Computed values

monoclinic Sc6SnGeO4 [C2/m, #12] by r²SCAN => average distance from the O site to its 6 nearest neighbors 2.245 Å
monoclinic Ca5O4Se [C2/m, #12] by r²SCAN => average distance from the O site to its 6 nearest neighbors 2.493 Å